First-principles data

At the vdW-DF3-opt1 level, Ba<sub>2</sub>YAgO<sub>4</sub> [P4/mmm, #123] shows a conduction-band effective mass of 1.30 m_0.